Simulation summary

1. a single Ta adatom on diamond(111), with one H on each top C atom: r²SCAN+rVV10 (remark: this method missed its lab check on barriers) minimum activation energy for surface diffusion by hopping 0.037 eV
2. TiO2 (anatase, 16 f.u.) with Sb on 1 of the Ti sites and N on 1 of the O sites, lowest arrangement found, stress-free, space group Pm, the ideal anatase cell's axes a ≤ b: r²SCAN+rVV10 (remark: this method missed its lab check) soft TO mode frequency for E ∥ a 251 cm-1, polar soft-mode frequency ωSM along b 248 cm-1, ω_soft (E ∥ c) 329 cm-1, fraction of the a-axis ionic permittivity due to the soft mode 0.62, Δε_soft/ε_ion along b 0.65, soft-mode share of the c-axis lattice permittivity 0.24
3. bare InP(110), N atom (in N2, which has no bond to the surface; bonded to N; one of 2 alike) of reacted N2O (split into N2 (with no bond to the surface) and O (on P)), coverage 0.68 per nm²: PBEsol ΔSCF on r²SCAN+rVV10 geometries (remark: its lab check passed, but had no case like this; other products may be lower; less sure, as electrons probably drifted into a level that the hole pulls down; a charge-transfer final state, so the main line may lie higher) binding energy Eb of the nitrogen 1s level with respect to the vacuum level of the surface without adsorbates (calibrated to one measured line) 405.88 eV
4. α-cristobalite SiO2(101) with 4.9 single silanols per nm², reaction O-Si(SiCl3)Cl2* + NH3 → O-SiCl2(NH2)* + SiHCl3 (co-reactant's ligand exchange; following O-H* + Si2Cl6 → O-Si(SiCl3)Cl2* + HCl; the grafted Si is bonded to one O of the surface; SiCl3 = trichlorosilyl), 1.63 nm² cell: HSE06-D3(BJ)//r²SCAN+rVV10 with a CCSD(T) cluster correction (remark: not checked against measurements) adsorption energy prior to reaction (negative values indicate binding) -0.57 eV, reaction energy from separated reactants to separated products -0.57 eV, energy of reaction with all products still adsorbed, relative to the isolated reactants -1.12 eV, desorption energy E_des of the gaseous product 0.54 eV
5. NiCl2(10-14) with a single extra NiCl2 formula unit, reaction Ni* + 2 Cl* + 2 H2(g) → NiH2(g) + 2 HCl(g) at the added Ni atom (originally bonded to 4 Cl), 1.44 nm² cell: HSE06-D3(BJ)//r²SCAN+rVV10 (remark: r2SCAN+rVV10 missed its lab check on which materials etch; another spin state is close in energy; its electronic state is in doubt) ΔE_rxn per atom removed (overall reaction) 4.34 eV
6. ZnEt2 adsorbed on fluorinated anatase TiO2(001), with 4.7 terminal F per nm², coverage 0.78 per nm², intact: RPBE-D3//r²SCAN+rVV10 (remark: not checked against measurements; the real surface's reconstruction is left out) Ead (negative values indicate attraction to the surface) -0.33 eV
7. amorphous In-Ga-Zn oxide (In:Ga:Zn = 2:3:1), O atom (bonded to 1 In and 2 Ga; to 2 In and 1 Ga without the defect; 2.90 Å from the defect) at an O vacancy holding one H (charge -1; as H on metal; the missing O was bonded to 3 In; nearest metals In at 1.8 Å, In at 2.3 Å, In at 2.5 Å, Zn at 2.9 Å and Ga at 3.0 Å): DFT (r2SCAN) (remark: such values missed their lab check; a learned potential made the glass; metals trap two of the electrons, and in HSE06 such forms are almost never as stable as charge +1) C_Q(¹⁷O) 5.43 MHz, EFG asymmetry parameter η 0.38
8. ditantalum nitride (space group P-31m), C_i diffusion, at rest C takes a site of N and pushes that atom out: r²SCAN+rVV10 on rescaled r²SCAN geometries (remark: not checked against measurements; the lowest interstitial has a host atom off its site, which may take a high barrier to reach; in the undisturbed crystal it would dissolve less, bind to vacancies more strongly and perhaps move faster; reaching this path from the most stable site may cost more) diffusion barrier in the (001) plane without zero-point correction 3.22 eV, activation energy for migration in the (001) plane including r2SCAN zero-point energy 3.18 eV
9. SiH2Cl2 on the fluorinated (001) surface of monoclinic ZrO2 carrying 7.5 bridging F atoms per nm², coverage 0.93 per nm², intact: rev-vdW-DF2//r²SCAN+rVV10 (remark: not checked against measurements; at best metastable, as a reacted form is lower in r2SCAN+rVV10) Ead (negative values indicate attraction to the surface) -0.56 eV
10. Al(CH3CH(CH2)CH3)(hfac) adsorbed on Al/Cu-terminated θ-CuAl2(101), hfac: hexafluoroacetylacetonate: rev-vdW-DF2 length of the longest Al-O bond within the adsorbed species 1.89 Å, length of the longest O-C bond within the adsorbed species 1.45 Å, length of the longest C-F bond within the adsorbed species 1.36 Å
11. reaction Ru(CH2CHCHCH2)(PhEt)* → Ru(CH2CHCCH2)(PhEt)* + H* on Ru(10-15) precovered with 1.2 PhEt per nm², 1.69 nm² cell, PhEt: ethylbenzene: RPBE//rev-vdW-DF2 (remark: an adsorbate's ring lies on the surface, and has nearly left its metal) activation energy from the adsorbed reactant 0.63 eV
12. the second transition state in the aqueous cleavage of the Ge-Si bond of GeH(SiH3)F-SiH3 (a cluster model of SiGe) by OH⁻, 3 further explicit waters, etchant at 1 mol/L, associative path; at this point: Ge-Si breaks: ωB97M-V/SMD//B3LYP-D4 WBI(Ge–Si_leaving) 0.27, IAO-derived charge of the germanium center 0.96 e, intrinsic atomic orbital (IAO) charge of the departing silicon -0.20 e
13. rutile tin dioxide (space group P42/mnm), substitutional sulfur on the oxygen site (SO), net spin 1 μB at charge +1 and 0 μB at charge 0: DD-r²SCAN (remark: one charge is never the lowest (negative U); such values missed their lab check) reorganization energy in charge state +1, from the optimized geometry of charge state 0 0.89 eV, Huang–Rhys factor S for relaxation in charge state +1 from the geometry of charge state 0 27, effective phonon energy ħΩ in charge state +1, along the +1/0 configuration coordinate 26 meV, reorganization energy in charge state 0, from the optimized geometry of charge state +1 0.90 eV, Huang–Rhys factor S for relaxation in charge state 0 from the geometry of charge state +1 29, effective phonon energy ħΩ in charge state 0, along the +1/0 configuration coordinate 24 meV
14. a free-standing (111) film of 8 cation layers cut from polar orthorhombic (Pca21) HfO2, polar axis c, with 4 × (O replaced by 2 F) on each face per 45 Å² cell: one-shot HSE06 on r²SCAN+rVV10 orbitals and geometries (remark: not checked against measurements) ΔIP vs. bare film (bulk VBM reference, mean of both surfaces) 1.39 eV
15. interstitial carbon at the Σ3 symmetric tilt grain boundary with (112) boundary plane and [1-10] tilt axis in fluorite CoSi2, most stable interstitial site, one solute atom per 1.04 nm²: DFT (r2SCAN) (remark: not checked against measurements; it's nearly two separate defects in one place) segregation energy from its most stable form, which pushes one Co off its site into an interstice, in bulk CoSi2 (negative if bound) -0.71 eV
16. (Be, Zr)-codoped w-GaN with Be on 8.33% and Zr on 8.33% of cation sites, stress-free, one quasi-random Ga40Be4Zr4N48 cell, uniform polarization reversal through the layered hexagonal structure: DFT-PBEsol (remark: the same calculation in r2SCAN+rVV10 missed its lab check; real films switch at far lower fields) Ec (intrinsic, max. path slope, forward) 27.7 MV/cm, intrinsic switching field from the maximum slope of the energy path, backward 28.4 MV/cm